DFT results

DFT (r2SCAN) gives V_P^× (site 5 of 6) in monoclinic In5Ga3P6As2 (space group Pm) (32-atom cell) (remark: doubtful) a net spin moment of the cell of 0.333 μB and a largest spin moment on one atom of 0.037 μB.
EAM (force field) gives CoPt (space group I41/amd) a shear modulus (Hill average) of 65.32 GPa, a Young's modulus (Hill average) of 179.8 GPa, an elastic constant C11 of 290.5 GPa, an elastic constant C12 of 219.1 GPa, an elastic constant C13 of 216.7 GPa and an elastic constant C33 of 297.3 GPa. Measurements on CoPt (phase not stated) find a Young's modulus of 196.13 GPa (tempered after quenching, partly ordered).
DFT (PBEsol) predicts that rhombohedral Mg-Sc-Pd-Cu compound MgSc4PdCu2 (space group R-3m) (remark: without LO-TO splitting) has a highest zone-center phonon frequency of 298 cm-1.
EAM (force field) gives the (11-20) surface of AgCu3Al3 (space group R3m) (6.9 Å film) a surface energy of 1.25 J/m2.
DFT (r2SCAN) predicts that Vac_V^× in tetragonal V-Mo-Ru compound V2MoRu (space group P4/mmm) (32-atom cell) has a mean outward shift of the defect site's first shell of neighbours of -0.004 Å and a largest shift of a host atom of 0.051 Å.
DFT (LDA) predicts that Pb_Tl (site 1 of 2) in rhombohedral sodium thallium bismuth iodide NaTl2BiI6 (space group R3) (25% Pb) has a net spin moment of the cell of 0.999 μB and a largest spin moment on one atom of 0.225 μB.
r2SCAN+rVV10 predicts that Re_Co (12-fold site) in hexagonal Co-Al compound Co2Al5 (space group P63/mmc) (1 in 8) has a substitution energy of 0.88 eV.
mBEEF predicts that cubic Mg-Ti-Zn compound MgTiZn2 (space group Fm-3m) has a density of states within about 0.2 eV of the Fermi level of 0.493 states/eV per atom and a mean Fermi velocity of 3.822 10⁵ m/s.